## InAl2BP4 (Cm, no. 8)
r²SCAN results
d_avg (P site to first-shell neighbours): 2.275 Å

## Sn4P5 (C2/m)
GGA-PBEsol results
d_avg (P site to first-shell neighbours): 2.714 Å

## In2AlP3 (Cm, no. 8)
GGA-PBEsol results
d_avg (P site to first-shell neighbours): 2.482 Å

## P2AsSe2 (C2/m, no. 12)
r2SCAN+D3(BJ) results
d_avg (P site to first-shell neighbours): 2.475 Å

## SrCaP4 (C2, no. 5)
r²SCAN results
d_avg (P site to first-shell neighbours): 2.162 Å

## InGeP (Cm, no. 8)
GGA-PBEsol results
d_avg (P site to first-shell neighbours): 2.768 Å